Calculated properties

## Mg2IrAl3 (space group P6_3/mmc)
DFT-r2SCAN results
lowest formation energy of an AB + BA antisite defect pair: 0.62 eV

## Au5Al4 (space group Immm)
DFT-r2SCAN results
lowest formation energy of an AB + BA antisite defect pair: 0.25 eV

## ZrAsTe (space group Immm)
DFT-r2SCAN results
lowest formation energy of an AB + BA antisite defect pair: 1.16 eV

## τ-Co21Al2B6
DFT-r2SCAN results
lowest formation energy of an AB + BA antisite defect pair: -0.03 eV

## delafossite CuRhO2 (space group R-3m)
DFT-r2SCAN results
lowest formation energy of an AB + BA antisite defect pair: 1.61 eV

## Ti13Co8Al9 (space group R3m)
DFT-r2SCAN results
lowest formation energy of an AB + BA antisite defect pair: -0.03 eV

## MnPd7As2 (space group I4/mmm)
DFT-r2SCAN results
lowest formation energy of an AB + BA antisite defect pair: 1.40 eV

## Pr4CuS3 (space group R-3m), elements: metals
DFT-r2SCAN results
remark: another defect is cheaper
lowest formation energy of an AB + BA antisite defect pair: 4.41 eV

## ZnAlPSe (space group R3m)
DFT-r2SCAN results
lowest formation energy of an AB + BA antisite defect pair: 0.42 eV

## Ca4TiN4 (space group P-1)
DFT-HSE06 results
lowest formation energy of an AB + BA antisite defect pair: 2.44 eV

## orthorhombic ZnSb (space group Pbca), elements: metals
r2SCAN+rVV10 results
lowest formation energy of an AB + BA antisite defect pair: 1.74 eV

## Mn2Fe3Ga3 (space group Cm), elements: metals
DFT-r2SCAN results
lowest formation energy of an AB + BA antisite defect pair: 0.02 eV

## Ni3Pt4 (space group R3)
DFT-r2SCAN results
lowest formation energy of an AB + BA antisite defect pair: -0.08 eV

## Hf2FeGe2 (space group C2/m)
DFT-r2SCAN results
lowest formation energy of an AB + BA antisite defect pair: 1.70 eV

## CuPdTe4 (space group P2/m)
r2SCAN+rVV10 results
lowest formation energy of an AB + BA antisite defect pair: -0.04 eV

## half-Heusler LuNiSb
DFT-r2SCAN results
remark: another defect is cheaper
lowest formation energy of an AB + BA antisite defect pair: 6.70 eV

## LaRh6AlGe3 (space group P-6m2), elements: metals
DFT-r2SCAN results
lowest formation energy of an AB + BA antisite defect pair: 0.26 eV

## AgZn3InS5 (space group P2_1), elements: metals
DFT-r2SCAN results
lowest formation energy of an AB + BA antisite defect pair: 0.24 eV

## PrCoSbH (space group P4/nmm)
DFT-r2SCAN results
remark: another defect is cheaper
lowest formation energy of an AB + BA antisite defect pair: 3.49 eV

## Zn2SnGeP4 (space group I-4)
DFT-HSE06 results
lowest formation energy of an AB + BA antisite defect pair: 0.06 eV

## Mn4Fe3Al2 (space group P-1)
DFT-r2SCAN results
lowest formation energy of an AB + BA antisite defect pair: -0.21 eV

## Y6CoBi2 (space group P-62m)
DFT-r2SCAN results
lowest formation energy of an AB + BA antisite defect pair: 1.40 eV

## Mg3SbN (space group Pm-3m)
DFT-r2SCAN results
lowest formation energy of an AB + BA antisite defect pair: 6.62 eV

## Co5Ru11 (space group P4/mmm)
DFT-r2SCAN results
lowest formation energy of an AB + BA antisite defect pair: -0.28 eV